Calculated properties

Formula; Symmetry; System; Theory; Remark; Surface energy [J/m²]
(1 1 1) Hf3Si surface; Pm-3m, no. 221; t_film = 12.2 Å; GGA-PBEsol; -; 1.78
(1 0 1) AgCu2 surface; I4/mmm, no. 139; t_film = 10.6 Å; r²SCAN+SOC; doubtful: it includes the strain energy of another functional's geometry; 1.38
(0 0 1) As2Pt2Sr surface; P21/c, no. 14; t_film = 13.3 Å; GGA-PBEsol; -; 0.75
PbSnSTe; Cm; (010) surface, 4.3 Å film; r²SCAN+rVV10; -; 0.29
(10-10) As2Hf6V surface; P-62m, no. 189; t_film = 19.1 Å; GGA-PBEsol; -; 1.69
(1 1 0) CoHfMoTi surface; F-43m, no. 216; t_film = 6.6 Å; GGA-PBEsol; -; 2.50
(0 1 0) MgTe2Zn surface; Pna21, no. 33; t_film = 13.3 Å; r²SCAN; -; 0.30
Ti4Ag3; I4/mmm; (110) surface, 4.1 Å film; r²SCAN; -; 1.75
Ta2VMo3; P4/mmm; (101) surface, 6.0 Å film; r²SCAN; -; 3.30
(1 1 0) AlMoRu surface; I4mm, no. 107; t_film = 6.2 Å; GGA-PBEsol; -; 2.66
(0 1 0) BiCaO3 surface; P21/c, no. 14; t_film = 6.0 Å; r²SCAN; -; 0.84
(0 0 1) AsPd3Se surface; C2/m, no. 12; t_film = 19.2 Å; GGA-PBEsol; -; 0.58
Rb2KRhCl6; P-3m1; (10-10) surface, 12.1 Å film; r²SCAN+rVV10+SOC; -; 0.16
(0 0 1) CuO8P2Sr2 surface; C2/m, no. 12; t_film = 18.8 Å; HSE; not the ground state; 0.38
(0 0 1) GeOSr3 surface; Pnma, no. 62; t_film = 14.1 Å; HSE; doubtful: it includes the strain energy of another functional's geometry; 0.60
(11-20) BiCsSTe surface; R3m, no. 160; t_film = 6.5 Å; HSE; -; 0.22